DFT results

Task: estimate the DFT (r2SCAN) result for P3Se2S2 (C2/m).
Answer: mean bond length between the P site and its 6 nearest neighbours 2.662 Å

Q: What does DFT (PBEsol) give for monoclinic Bi$_4$P$_3$Se (Pm, no. 6)?
A: The mean bond length between the P site and its 6 nearest neighbours is 2.923 Å.

Task: estimate the rev-vdW-DF2 result for P2TeSeS (C2/m).
Answer: mean bond length between the P site and its 6 nearest neighbours 2.702 Å